Simulation summary

hexagonal In1 N2 S1 Ti4 (#187), -2.4% biaxial strain in the (11-20) plane / PBEsol+DMFT / long-time d-shell moment in the paramagnet (maximum over sites) 0.102 μ_B / largest instantaneous d-shell magnetic moment 1.554 μ_B / quasiparticle mass renormalization 1.192
tetragonal Nb4 O5 (#137), -1.2% biaxial strain in the (100) plane / PBEsol+DMFT / long-time d-shell moment in the paramagnet (maximum over sites) 0.086 μ_B / largest instantaneous d-shell magnetic moment 1.578 μ_B / quasiparticle mass renormalization 1.128
rhombohedral Ag3 Sc3 Te8 V1 (#166), at 1.5 GPa / PBEsol+DMFT / long-time d-shell moment in the paramagnet (maximum over sites) 2.242 μ_B / largest instantaneous d-shell magnetic moment 2.638 μ_B
orthorhombic Cu2 Pd6 Zn1 (#69) / PBEsol+DMFT / long-time d-shell moment in the paramagnet (maximum over sites) 0.039 μ_B / largest instantaneous d-shell magnetic moment 0.598 μ_B / quasiparticle mass renormalization 1.048